Simulation summary

rev-vdW-DF2 run on AgAlSTe (Cc) (remark: doubtful) finished: hole mass (harmonic mean over directions) = 0.352 m_e
PBEsol run on ordered ZnSe₀.₂S₀.₆Te₀.₂ (#8) finished: hole mass (harmonic mean over directions) = 0.423 m_e, shear modulus (Hill average) = 30.82 GPa, Young's modulus (Hill average) = 80.37 GPa, highest zone-centre vibration of the computed cell = 323.3 cm⁻¹, energy of mixing from Zn5Se4Te and Zn5S4Te in the Imm2 structure = 3.410 meV/atom, Poisson's ratio (Hill average) = 0.304
sX-LDA run on H6O2ICl (R3m) finished: hole mass (harmonic mean over directions) = 2.018 m_e, highest zone-centre vibration of the computed cell = 3248 cm⁻¹
PBEsol run on half-Heusler LiCaP (F-43m) (remark: doubtful) finished: hole mass (harmonic mean over directions) = 2.268 m_e
r2SCAN+D3(BJ) run on AuSbS2 (Pnma) finished: hole mass (harmonic mean over directions) = 0.650 m_e
r2SCAN run on CaBiBS₄ (#12) (remark: doubtful) finished: hole mass (harmonic mean over directions) = 0.657 m_e
PBEsol run on BaCa3MgTe5 (Cm) finished: hole mass (harmonic mean over directions) = 0.342 m_e
r2SCAN+rVV10 run on Li₈Po₃Te (#221) finished: hole mass (harmonic mean over directions) = 0.408 m_e, energy of mixing from Li2Po and Li2Te in the Fm-3m structure = 0.656 meV/atom
MS-B86bl run on Zr₂TiSe₃H₃I₃ (#8) finished: hole mass (harmonic mean over directions) = 0.887 m_e
r2SCAN run on Cd2InSbO6 (R3) finished: hole mass (harmonic mean over directions) = 2.380 m_e
LAK run on Li2AgAl3Te6 (P31m) finished: hole mass (harmonic mean over directions) = 0.397 m_e
LDA+U run on MgMoTeO₆ (magnesium telluromolybdate) (#149) finished: hole mass (harmonic mean over directions) = 1.279 m_e, shear modulus (Hill average) = 61.97 GPa, Young's modulus (Hill average) = 160.8 GPa, elastic constant C11 = 281.2 GPa, elastic constant C12 = 160.1 GPa